Calculated properties

slab model of the orthorhombic Pca21 Hf0.5Zr0.5O2 (101) surface (free-standing, 4 cation layers), spontaneous polarization along c, Hf and Zr on alternating atomic planes, 1 × 2 lateral cell, positive face gains and negative face loses 1 O²⁻ per 74 Å² / PBEsol on r²SCAN+rVV10 geometries (remark: not checked against measurements; the bare film is only metastable; it may have no barrier to the lower form; only metastable) / E(film with charges on its faces) − E(bare film), per charge pair: -0.406 eV
vacuum-separated ZrO2 (001) slab containing 6 cation planes and constructed from the tetragonal structure (space group P42/nmc), 1 O replaced with 1 NH per face per 26 Å² surface unit cell, indices based on a 3.6 × 3.6 × 5.2 Å unit cell / PBEsol on r²SCAN+rVV10 geometries (remark: not checked against measurements; the bare film is only metastable) / energy per O-to-NH exchange on the clean film by reaction with NH3 and loss of H2O (products minus reactants): 1.031 eV